Calculated properties

monoclinic C40H26Br2 (#5) | r²SCAN+rVV10 | valence-band separation Ev1 − Ev2: 0.52 eV